With PBE, we obtain for a Ni-for-Cu substitution in L10 AuCu (substitution level 1/16) an electronic DOS in a window of about ±0.4 eV centered on the Fermi energy of 0.348 states/eV per atom.
Calculations on rock-salt TiN (Fm-3m) with PW91 yield an electronic DOS in a window of about ±0.4 eV centered on the Fermi energy of 0.416 states/eV per atom.